Calculated properties

ωB97M-V//ωB97X-D3(BJ) gives the gas-phase dissociation Mo(NtBu)Br2 → Mo(NtBu)Br + Br (remark: not checked against measurements) a bond dissociation energy (BDE) at 0 K of 3.57 eV. DLPNO-CCSD(T)/CBS//B3LYP-D4 plus ωB97M-V/SMD solvation predicts that the aqueous cleavage of the Si-O bond of SiH(SiH3)2-OH (a cluster model of silicon) by HF2⁻ (3 additional explicit water molecules, 1 M etchant, associative mechanism) (remark: this method missed its lab check) has a Gibbs free energy barrier at 25 °C (largest rise from the reactants or any preceding minimum) of 63.8 kJ/mol and a log10 of the pseudo-first-order Eyring rate constant per bond in s⁻¹ at 25 °C and 1 mol/L etchant of 1.6. ωB97M-V/SMD//B3LYP-D4 with no outer waters gives [Al(H$_{2}$O)$_{6}$]³⁺(aq) + C$_{4}$H$_{5}$NO$_{4}$²⁻(aq) ⇌ [Al(C$_{4}$H$_{5}$NO$_{4}$)(H$_{2}$O)$_{3}$]⁺(aq) + 3 H$_{2}$O (ligand, in any protonation state: iminodiacetate) (remark: this method missed its lab check; the method's mean absolute error on like measurements is 8.1 log units) a log K for binding at 25 °C of 30.3 and a standard Gibbs free energy change for the reaction at 25 °C of -173.0 kJ/mol. r2SCAN on r2SCAN+rVV10 geometries predicts that a surface Ni atom (bonded to 5 Si, and to Ga of the adsorbate; 0.1 Å above the adsorbate-free surface's top heavy atom) beside reacted GaMe3 (split into CH3Ga (on Ni and Si) and 2 × CH3 (on Si)) on bare NiSi (010) substrate (Pnma axes, b < a, c) (surface coverage 0.89 nm⁻²) (remark: the thin slab distorts; the surface is metastable, as it has a lower form; other products may be lower) has a Bader atomic charge q(Ni) in the electronic ground state of -0.48 e and a Bader atomic charge q(Ni) in the core-hole final state, hole charge counted of -0.08 e. ωB97M-V//ωB97X-D3(BJ) predicts that the gas-phase reaction MoCl5 + Si(OCH3)(OSiH3)3 → Mo(OSi(OSiH3)3)Cl4 + CH3Cl (second reactant: a molecular model of a methoxy group; surface modeled: silica) has an Eckart transmission coefficient for the highest-energy transition state at 100 °C of 1.3, an Eckart transmission coefficient for the highest-energy transition state at 200 °C of 1.2, an Eckart transmission coefficient for the highest-energy transition state at 300 °C of 1.1 and an Eckart transmission coefficient for the highest-energy transition state at 400 °C of 1.1. RPBE predicts that a single Ru adatom on Ru(0001) with a 3:1 Ru:Ir mixed surface layer (remark: not checked against measurements; functionals disagree on its spin; the added element's arrangement is assumed) has an adatom migration barrier for hopping in the most favourable direction of 0.498 eV. transition-state theory with Eckart tunneling on PW6B95-D3(BJ)//ωB97X-D3(BJ) predicts that the gas-phase reaction Si(CH3)2(N(CH3)2)2 + HOSiH2OSiH2OH → Si(CH3)2(N(CH3)2)(OSiH2OSiH2OH) + HN(CH3)2 (second reactant: a molecular model of a pair of neighbouring silanols; surface modeled: silica) (remark: not checked against measurements; a proton relay through the neighboring OH wasn't searched, and can be far lower; part of the path wasn't followed, so the barrier may be higher) has a log10 of the bimolecular rate constant in cm³/(molecule·s) at 100 °C (high-pressure limit) of -21.2, a log10 of the bimolecular rate constant in cm³/(molecule·s) at 200 °C (high-pressure limit) of -20.5, a log10 of the bimolecular rate constant in cm³/(molecule·s) at 300 °C (high-pressure limit) of -20.0 and a log10 of the bimolecular rate constant in cm³/(molecule·s) at 400 °C (high-pressure limit) of -19.6. ωB97M-V//ωB97X-D3(BJ) gives the reactant complex of the gas-phase insertion MoOCl3 + SiH2 → MoO(SiH2Cl)Cl2 (doublet) (remark: not checked against measurements) a relative enthalpy at 298 K (vs. separated reactants) of -64.6 kJ/mol. transition-state theory on rev-vdW-DF2//r2SCAN+rVV10 gives (tert-butylimido)tris(dimethylamido)tantalum adsorbed on a full inhibitor layer of (dimethylamino)trimethylsilane (bound by SiMe3(NMe2) + H* → SiC3H9* + C2H7N; 0.7 per nm²) on methylated a-SiO$_{2}$ representing SiOCH, with surface densities of 2.8 nm⁻² for Si-CH$_{3}$ and 1.4 nm⁻² for OH (1.45 nm² slab cell, gas phase at 10 Pa) (remark: not checked against measurements; one patch of a glass that a learned potential made; the slab may have a lower form; with estimated vibrations) a log10 of the equilibrium fractional coverage by the intact molecule at 250 °C, ignoring reactions of -8.5. B2GP-PLYP-D3(BJ)//ωB97X-D3(BJ) predicts that the gas-phase dissociation MeOH → OCH3 + H (parent molecule: methanol) (remark: not checked against measurements) has a bond dissociation energy (BDE) at 0 K of 4.33 eV. DFT-r2SCAN predicts that a pair made of interstitial H and a Si dopant on a Hf site (H$_{\mathrm{i}}$–Si$_{\mathrm{Hf}}$) in ordered Hf$_{0.5}$Zr$_{0.5}$O$_{2}$ (space group Pc) (polar o-phase, (001) planes stacked Hf/Zr/Hf/Zr, q = -1) (remark: such values missed their lab check) has an O 1s binding energy shift relative to defect-free bulk in the initial-state approximation (single atom 2.6 Å from the defect centre) of -0.68 eV, an O 1s binding energy shift relative to defect-free bulk in the initial-state approximation (single atom 3.4 Å from the defect centre) of -0.16 eV and an O 1s binding energy shift relative to defect-free bulk in the initial-state approximation (single atom 3.6 Å from the defect centre) of -0.23 eV. harmonic transition-state theory on RPBE//rev-vdW-DF2 gives the reaction SiH2OC(CH3)(CHC(CH3)(O))* → SiHOC(CH3)(CHC(CH3)(O))* + H* on Rh(111) (remark: no saddle, as the path falls straight to the products; a reactant or product has no intact minimum; further bonds break past the saddle) a log10 of the backward rate constant in site⁻¹ s⁻¹ at 300 °C and unit coverages of 9.4.